Calculated properties

Crystal & Symmetry & Case & Method & Remark & Result \\
\hline
PtNi3O6 & R3 & neutral Pt-on-Ni antisite (site 1 of 3), 40-atom cell, from the pure elements & DFT (PBEsol) & - & formation enthalpy 1.56 eV \\
monoclinic CaGdLi$_{2}$Pb$_{2}$ intermetallic & C2/m & - & r2SCAN meta-GGA & - & calculated bandgap 0.00 eV \\
CrRh2 & - & (010) film, about 14 Å thick ({10-10} on the underlying hexagonal axes), with Ir for the outermost Rh & DFT (PBEsol) & - & workfunction 5.57 eV \\
(1 0 1)-oriented tetragonal Hf$_{4}$PSi surface & P4/mcc & 6.0 Å film & r²SCAN+SOC & - & DOS within ~0.2 eV of E$_{F}$ 0.688 states/eV per atom \\
NbPt7 & P-1 & - & DFT (PBEsol) & - & DOS within ~0.4 eV of E$_{F}$ 0.827 states/eV per atom \\
orthorhombic magnesium cadmium zinc sulfide (MgCdZnS$_{3}$) & Imm2 & (0 1 0) slab, 7.9 Å film & HSE06 hybrid DFT & - & E$_{surf}$ 0.47 J/m2 \\
monoclinic C$_{2}$SiTa & Cm & C-site Ge (site 5 of 8), 1 in 24 & r2SCAN meta-GGA & - & a 5.572 angstrom; unit cell dimension b 3.217 angstrom; cell parameter along the c axis 22.43 angstrom; avg. dopant–NN distance (4 neighbors) 2.449 angstrom; relative change in volume per atom 2.189 % \\
(0 1 0)-oriented monoclinic GeSe$_{6}$Sn$_{5}$ surface & C2/m & 6.2 Å film & HSE06 hybrid DFT & - & workfunction 4.39 eV \\
hexagonal hafnium iridium boride (HfIr$_{3}$B$_{4}$) & P6$_{3}$/m & neutral Hf-on-Ir antisite, 32-atom cell & r2SCAN meta-GGA & - & DOS within ~0.4 eV of E$_{F}$ 0.253 states/eV per atom \\
hexagonal BrLi$_{10}$N$_{3}$ & P$\bar{6}$m2 & neutral Li vacancy (12-fold site), 28-atom cell & MS2 & - & net spin magnetic moment per cell 1 μ_B; maximum local spin moment 0.351 μ_B \\
orthorhombic Mg$_{14}$GaSn intermetallic & Amm2 & - & r2SCAN meta-GGA & - & a 10.09 angstrom; unit cell dimension b 6.555 angstrom; cell parameter along the c axis 10.72 angstrom \\
tetragonal ScIn intermetallic & P4/mmm & neutral Sc-on-In antisite, 32-atom cell, Sc-rich & TM & doubtful: it includes the strain energy of another functional's geometry & formation enthalpy -0.07 eV \\
Ga$_{4}$In$_{2}$SeTe$_{5}$ & - & nanosheet & HSEsol & - & calculated largest spacing between adjacent energy levels near the Fermi level 2.092 eV; calculated energy gap between occupied and unoccupied states 2.092 eV \\
RhAg7 & Fm-3m & - & PET-OMAD-S (machine-learned potential) & - & polycrystalline shear modulus in the Voigt-Reuss-Hill approximation 44.34 GPa; polycrystalline Young's modulus (Hill) 119.3 GPa; C$_{11}$ 161.3 GPa; C$_{12}$ 112.9 GPa; C$_{44}$ 66.45 GPa; Poisson's ratio ν$_{H}$ in the Hill approximation 0.346 \\
L11 CuPt & - & Cu-site Pb, 1 in 16 & DFT (PBEsol) & - & DOS within ~0.4 eV of E$_{F}$ 0.514 states/eV per atom \\
orthorhombic GeMoSi$_{7}$W$_{3}$ & Imm2 & neutral W vacancy (next to 2 Ge and 8 Si), 36-atom cell & HSE06 hybrid DFT & - & DOS within ~0.4 eV of E$_{F}$ 0.080 states/eV per atom \\